DFT results

Task: estimate the hybrid DFT (HSE06) result for Na₄Ge₂Te₅ (P-1).
Answer: calculated minimum vertical gap between the valence and conduction bands 1.77 eV and calculated SOC-corrected band gap 1.63 eV

Q: What does DFT (r2SCAN) give for Ag2PbO2 (C2/c)?
A: The mass per unit volume is 8.55 g/cm^3, the decomposition energy (negative if stable) is -11 meV per atom and the cohesive energy (E_coh) is 3.48 eV atom⁻¹.

Q: What does the study of a defect (r²SCAN+rVV10, against HSE06's band edges) give for interstitial Cl in Cd3Se2S (Cc)?
A: The defect formation enthalpy at mid-gap EF under the growth conditions most favourable to the defect is 1.79 eV and the energy to form the interstitial from its elemental reservoir at a mid-gap Fermi level is 0.37 eV.

Task: estimate the HSE06 with spin-orbit coupling where it matters, at 300 K result for NbScN₂ (P6₃/mmc).
Answer: hole density-of-states effective mass (HSE06) 0.15 m₀

Q: What does r²SCANh give for TlSc24In7S48 (R3)?
A: The formation energy from the elements is -1.82 eV atom⁻¹.

Q: What does r²SCAN, from the Fermi surface give for Al₈Cu₄Y (I4/mmm)?
A: The average Drude plasma frequency is 4.41 eV.

Q: What does DFT (r2SCAN) give for Ni₄VZr₄P₄ (I4/m)?
A: The formation energy from the elements is -1.10 eV atom⁻¹.

Q: What does DFT (r2SCAN) give for Sc₃₀NS₄₂ (Pm) (no spin)?
A: The mass per unit volume is 3.20 g/cm^3, the cohesive energy (E_coh) is 5.52 eV atom⁻¹ and the total DOS at the Fermi energy is 0.131 per eV per atom.

Q: What does DFT-PBEsol give for cubic perovskite MoBaO₃?
A: The net spin moment is 0.00 μB per atom.

Q: What does hybrid DFT (HSE06) give for Al₂BaSb₂O₇ (R32)?
A: The calculated minimum vertical gap between the valence and conduction bands is 4.73 eV and the calculated SOC-corrected band gap is 4.38 eV.

Task: estimate the DFT (r2SCAN) result for interstitial H in ScTi2N (Cmmm).
Answer: H binding energy (one added atom) 1.04 eV, volume change on inserting one H atom 0.4 Å3 and change in total magnetization of the cell upon insertion of one H atom 0.00 μB

Task: estimate the DFT (r2SCAN) result for the (10-1) face of Al₈FeSi₇O₂₈ (P1).
Answer: E_surf 1.10 J/m²

Task: estimate the DFT (r2SCAN) result for the (100) face of Ti₃Ge (I-4).
Answer: vacuum work function 3.80 eV

Task: estimate the DFT (r2SCAN) result for Pb₃NiTb₅ (P6₃/mcm).
Answer: B0 63 GPa

Q: What does hybrid DFT (HSE06) give for Ga₁₁InSi₃₆C₃₆N₁₂ (Cm)?
A: The calculated VBM–CBM gap is 3.57 eV.

Task: estimate the DFT (r2SCAN) result for the (001) surface of Zr2Al (I4/mcm).
Answer: vacuum work function 4.40 eV

Q: What does a search for surface states (r²SCAN) give for Tl2Cu2Hf3Se8 (C2/m) (remark: a narrow gap among heavy atoms, without spin-orbit coupling)?
A: The calculated extent of unoccupied surface states into the band gap is 0.00 eV, the calculated extent of occupied surface states into the band gap is 0.00 eV and the calculated total extent of surface states into the band gap is 0.00 eV.

Q: What does r²SCAN+U+rVV10 give for WCoSmNaO₆ (P2₁)?
A: The mass per unit volume is 7.32 g/cm^3 and the decomposition energy (negative if stable) is -17 meV per atom.

Task: estimate the DFT (r2SCAN) result for GdNiGa4 (Cmcm).
Answer: formation energy from the elements -0.56 eV atom⁻¹

Task: estimate the r²SCAN0 result for Hf15TaO32 (P1).
Answer: formation energy from the elements -3.81 eV atom⁻¹

Task: estimate the DFT (r2SCAN) result for Nb₅Ca₃Ba₈O₂₄ (I4/mmm).
Answer: elongation of the Wulff polyhedron 1.1, flatness of the equilibrium crystal habit 1, percentage of total facet area from the dominant form in the equilibrium morphology 40 %, ⟨γ⟩_Wulff 0.98 J/m², formation energy of a 5-nanometer particle -3.052 eV atom⁻¹ and ECS sphericity 0.96

Q: What does DFT (r2SCAN) give for the (102) face of RhSm₂Ge₃ (Fmmm)?
A: The E_surf is 1.08 J/m².

Task: estimate the DFT (r2SCAN) result for SnLuO (P4/nmm).
Answer: B0 84 GPa

Task: estimate the hybrid DFT (HSE06) result for YLaTe₃ (Cmcm).
Answer: calculated VBM–CBM gap 0.61 eV

Task: estimate the the study of doping limits (r²SCAN, against HSE06's band edges) result for Mg₄SiS₆ (Cc).
Answer: n-type doping limit below the CBM 0.78 eV

Task: estimate the DFT (r2SCAN) result for the (10-13) face of Ni₃CrSb₄ (P-3m1).
Answer: non-dissociative H₂O adsorption energy with the r2SCAN functional -0.81 eV

Q: What does DFT (r2SCAN) give for Zn₉Pd₂La (I4₁/amd)?
A: The shear elastic modulus is 34 GPa and the Young's modulus of elasticity is 93 GPa.

Q: What does DFT (r2SCAN) give for MoBiO₄ (P-1)?
A: The net spin moment is 0.00 μB per atom.

Task: estimate the DFT (r2SCAN) result for the (103) face of IrFeZr (Imma).
Answer: vacuum work function 4.05 eV

Q: What does DFT (r2SCAN) give for CrBe₁₅O₁₆ (Cm)?
A: The mass per unit volume is 3.20 g/cm^3, the decomposition energy (negative if stable) is 96 meV per atom and the cohesive energy (E_coh) is 6.13 eV atom⁻¹.

Q: What does DFT (r2SCAN) give for the (212) face of Ga₃IrTb (Pnma)?
A: The E_surf is 1.35 J/m².

Task: estimate the DFT (r2SCAN) result for the (111) surface of Zr3S (P42/n).
Answer: E_surf 1.54 J/m²